Simulation summary

TiGeSi (space group F222)
functional: GGA-PBE
calculated band gap: 0.00 eV

InSe, sheet
functional: HSEsol
ionization potential: 6.58 eV

cubic perovskite CsGeBr3
functional: LDA
remark: doubtful: it includes the strain energy of another functional's geometry
formation energy: -1.40 eV per atom

ordered Ta0.5Nb0.5SSe (space group No. 156), SL with (m, n) = (4, 4)
functional: PBE+D3(BJ)
remark: doubtful
density of states within about 0.4 eV of the Fermi level: 0.654 states/eV per atom

MoSSe, two-dimensional structure, bilayer, 180° twist, S on top of Se
functional: PBE+D3(BJ)
lattice constant a: 3.213 Å
mean distance to the nearest neighbour: 2.446 Å
height between the outermost atoms: 10.04 Å
spacing of the two layers' centres: 6.790 Å

ordered Cd0.75Hg0.25Se0.25S0.25Te0.5 (space group No. 156), SL with (m, n) = (1, 1)
functional: GGA-PBE
remark: doubtful: it includes the strain energy of another functional's geometry
formation energy: -0.41 eV per atom

ZrVSiGe (space group No. 25)
functional: GGA-PBEsol
lattice constant a: 3.488 Å
lattice constant b: 3.928 Å
lattice constant c: 4.654 Å
density: 6.324 g/cm³
mean distance to the nearest neighbour: 2.640 Å
mean distance from Zr to its 10 nearest neighbours: 2.812 Å

Bi2Te3, two-dimensional structure, bilayer, one layer rotated by 180°, Te directly above Te
functional: PET-OMat-S+D3(BJ) (machine-learned potential)
binding energy of the two layers: 0.195 J/m²

LaTeF (space group No. 186)
functional: PET-MAD-S 1.6 (machine-learned potential)
elastic constant C44: 10.09 GPa
highest zone-centre vibration of the computed cell: 233.3 cm⁻¹
Poisson's ratio (Hill average): 0.325

Mg2RbAgF6 (space group No. 123), SL with (m, n) = (2, 2)
functional: GGA-PBEsol
remark: doubtful
hole mass (harmonic mean over directions): 3.229 m_e

SnCdSe2 (space group R-3m)
functional: mBJ
calculated band gap: 0.40 eV

VTaC2 (space group No. 166)
functional: GGA-PBEsol
density of states within about 0.4 eV of the Fermi level: 0.428 states/eV per atom